Computed values

formula & case & method & remark & gallium-71 quadrupolar coupling C_Q [MHz] & electric field gradient asymmetry parameter \\
\hline
amorphous InGaZnO$_{4}$ & Ga atom (bonded to 4 O; 3.39 Å from the defect) at an O vacancy holding one H (charge -1; as H on metal; the missing O was bonded to 1 Ga and 2 Zn; nearest metals Ga at 1.7 Å, Zn at 1.9 Å, Zn at 2.1 Å, Ga at 3.2 Å and Ga at 3.6 Å) & DFT (r2SCAN) & such values missed their lab check; a learned potential made the glass; it may ionize in a larger cell; metals trap two of the electrons, and in HSE06 such forms are almost never as stable as charge +1 & 22.0 & 0.23 \\